{"compound": "beta-Si3N4", "system": "Sn_Si, charge 0", "method": "r²SCAN", "remark": "such values missed their lab check", "initial-state N 1s binding-energy shift from the perfect crystal (one atom 2.0 Å from the defect's centre, the lower in value of 2 sorts there) [eV]": -0.20, "initial-state N 1s binding-energy shift from the perfect crystal (mean over 3 atoms 2.0 Å from the defect's centre, the higher in value of 2 sorts there) [eV]": -0.12, "initial-state N 1s binding-energy shift from the perfect crystal (one atom 3.0 Å from the defect's centre) [eV]": 0.34, "initial-state N 1s binding-energy shift from the perfect crystal (one atom 3.3 Å from the defect's centre) [eV]": 0.18, "initial-state N 1s binding-energy shift from the perfect crystal (mean over 2 atoms 3.4 Å from the defect's centre) [eV]": 0.15}
{"compound": "Si2N2O", "space_group": "Cmc21, #36", "system": "F_O-B_Si pair, charge 0", "method": "r²SCAN", "remark": "such values missed their lab check", "initial-state N 1s binding-energy shift from the perfect crystal (one atom 3.8 Å from the defect's centre, the higher in value of 2 sorts there) [eV]": 0.08, "initial-state O 1s binding-energy shift from the perfect crystal (one atom 4.2 Å from the defect's centre) [eV]": -0.12}